Simulation summary

Within harmonic transition-state theory on r²SCAN+rVV10//rev-vdW-DF2, CH3CH2C* dissociation into CH3CHC* and H* on the Si-terminated C49-TiSi2(021) surface (a < c < b) (remark: the same calculation in rev-vdW-DF2 missed its lab check on barriers) is found to have a log₁₀ of the forward rate constant kf (s⁻¹) at 200 °C of 1.2, a log₁₀ of the forward rate constant kf (s⁻¹) at 300 °C of 3.2, a log₁₀ of the forward rate constant kf (s⁻¹) at 400 °C of 4.5 and a log10 of the reverse rate coefficient in s⁻¹ per surface site at 300 °C, for unit coverages of the reacting species of 5.1.
the dissociative attachment process e + NbOCl3 → O + NbCl3⁻ in the gas phase was studied in r²SCAN-D4//ωB97X-D3(BJ) (remark: not checked against measurements), where its thermodynamic threshold (T = 0 K) equals 5.65 eV.
GaAs:Si (F-43m, N_Si = 3.4×10²⁰ cm⁻³, 1.56% of As sites) (periodic array of neutral dopants, at the undoped r2SCAN lattice, no spin-orbit coupling) was studied in LAK on r²SCAN geometries (remark: the same calculation in HSE06 missed its lab check), where its Burstein–Moss shift of the undoped host at the same hole concentration in the rigid-band approximation equals 0.281 eV, its optical hole mass with EF shifted rigidly in the undoped host bands to give the same hole count equals 0.410 m₀ and its unscreened plasma energy of the undoped host in the rigid-band approximation at the same hole concentration equals 1.07 eV.
The reaction Ru(tmm)(CO)3 → C7H5O3Ru* + H* (by C-H scission; Ru(tmm)(CO)3 = tricarbonyl(trimethylenemethane)ruthenium) at a full inhibitor layer of 1-hexyne (bound by BuCCH → C6H9* + ½ H2; 6.3 per nm²), less one molecule per cell, on bare Ru(0001) (1.57 nm² cell) was studied in optB88-vdW//r²SCAN+rVV10 (remark: not checked against measurements), where its apparent barrier (transition state vs. separated reactants) equals 2.28 eV, its ETS − EIS, with the adsorbed state as initial state (IS) equals 2.84 eV, its ΔETS = ETS(with inhibitor) − ETS(without inhibitor), best site on each surface equals 5.00 eV and its reaction energy to the adsorbed products, relative to the separated reactants equals 2.07 eV.
Cl at the As position in zinc blende gallium arsenide in F-43m, #216 was studied in r²SCAN with HSE06 band edges (remark: spin-orbit coupling matters here, and is left out), where its (2+/0) thermodynamic transition level above the valence band edge equals 1.03 eV and its (2+/0) thermodynamic transition level below the conduction band edge equals 0.33 eV.
Within r2SCAN, Cu_Sc at the (111) SISF in scandium trialuminide in Pm-3m, #221 (with a shift of 1/3[-1-12]) (remark: not checked against measurements; a lower structure may be missing) is found to have a ΔE_seg (site adjacent to the fault plane, nearest position, negative = segregation favored) of -0.445 eV and a Δγ per 1% of sites (dilute random solution estimate) of -7.9 mJ/m².
the gas-phase electron-impact dissociative ionization e + W(CO)4(PF3) → W(CO)3(PF3)⁺ + CO + 2e was studied in PBE0-D3(BJ)//ωB97X-D3(BJ) (remark: not checked against measurements), where its thermodynamic threshold (T = 0 K) equals 10.29 eV.
Within r²SCAN-D4/SMD//B3LYP-D4, the aqueous-phase reaction of HF2⁻ with SiH2(OH)-SiH(SiH3)2 (Si cluster model) that breaks the Si-Si bond (3 further explicit waters, etchant at 1 mol/L, associative path) (remark: this method missed its lab check) is found to have a free energy of the pre-reaction complex with respect to the isolated reactants at 25 °C of 13.2 kJ mol⁻¹, a ΔG‡(TS1) vs. separated reactants (Si–F formation, 25 °C) of 45.7 kJ mol⁻¹, a ΔG for forming the first intermediate, an adduct, from the separate reactants at 25 °C of 29.0 kJ mol⁻¹, a G_rel of the second TS (Si–Si bond rupture, 25 °C, zero at the isolated reactants) of 42.0 kJ mol⁻¹, a Gibbs free energy of the second intermediate (bond cleaved, new group on the central atom) relative to the separated reactants at 25 °C of 28.5 kJ mol⁻¹ and a ΔG(TS3, H transfer) vs. separated reactants at 25 °C of 25.4 kJ mol⁻¹.
Within r²SCAN+rVV10, a Ga atom (in Cl3Ga; bonded to 3 Cl, and to Si of the surface) of reacted GaCl3 (inserted into a surface Si-Si bond) on H-terminated Si(100)-(2×1) (one H per dimer atom) (coverage 0.85 per nm²) (remark: other products may be lower) is found to have a minimum Ga–Cl bond length of 2.15 Å, a distance from Ga to its farthest bonded Cl neighbor of 2.56 Å, a d(Ga–Si_surf) of 2.37 Å and a height above the topmost non-hydrogen atom of the adsorbate-free surface of 2.3 Å.
Within CCSD(T)//ωB97X-D3(BJ), the gas-phase reaction e + WOI → WI + O⁺ + 2e (remark: not checked against measurements; a large triples correction) is found to have a thermodynamic threshold (T = 0 K) of 21.04 eV.
the elementary step SiHN(CH3)2* + * → N(CH3)2* + SiH* on Si-terminated NbSi2(10-12) was studied in RPBE//rev-vdW-DF2 (remark: the barrier may be too low, as DFT didn't follow the whole path), where its reaction barrier measured from the adsorbed reactant equals 0.25 eV.
Within scalar-relativistic Hartree-Fock, a single gas-phase pair of neutral Xe and Bi atoms (lowest electronic state found, relative to the separate atoms) (remark: not checked against measurements; lacks spin-orbit coupling, which matters here) is found to have an interaction energy at a separation of 2 Å of 13.39 eV, an interaction energy at a separation of 2.2 Å of 7.668 eV, an interaction energy at a separation of 2.4 Å of 4.747 eV, an interaction energy at a separation of 2.6 Å of 3.279 eV, an interaction energy at a separation of 2.8 Å of 2.204 eV and an interaction energy at a separation of 3 Å of 1.354 eV.